Calculated properties

[DFT (PBEsol)] SrGa2As2 (P21/c): mean distance d_avg of the 8 nearest atoms from the Sr site = 3.246 Å